{"compound": "ordered Hf₀.₅Zr₀.₅O₂", "space_group": "Pc", "system": "complex formed by a carbon substitutional on oxygen and a fluorine substitutional on oxygen, polar orthorhombic phase, Hf and Zr in alternate (001) planes, charge -2, spin 1/2, on the O site with 1 Hf and 2 Zr at a mean 2.11 Å and the O site with 2 Hf and 2 Zr at a mean 2.19 Å, about C1 symmetry, nucleus: Zr with 6 O at 2.11 to 2.43 Å and 1 F at 2.14 Å, with the most spin", "method": "r²SCAN on HSE06 geometries", "integrated spin magnetization in the atom's Voronoi volume [electrons]": 0.381}
{"compound": "monoclinic HfO₂", "system": "complex formed by a lanthanum substitutional on hafnium and a lanthanum substitutional on hafnium, charge -1, spin 1/2, about C1 symmetry, nucleus: La with 7 O at 2.24 to 2.44 Å, part of the defect, 4.36 Å from the atom with the most spin", "method": "DD-PBE0 on HSE06 geometries", "remark": "this charge is never the stable one", "integrated spin magnetization in the atom's Voronoi volume [electrons]": 0.002}